First-principles data

* Cu2InGaTe2Se2 (space group P1): HSE (remark: without LO-TO splitting) highest zone-center phonon frequency 229 cm-1
* AuCa (space group Cmcm, no. 63): r²SCAN (remark: without LO-TO splitting) highest zone-center phonon frequency 197 cm-1
* α-VIr (space group Cmmm): GGA-PBEsol (remark: without LO-TO splitting) highest zone-center phonon frequency 335 cm-1
* As2AuGe (space group C2/m, no. 12), under an applied pressure of 20 GPa: HSE (remark: without LO-TO splitting) highest zone-center phonon frequency 259 cm-1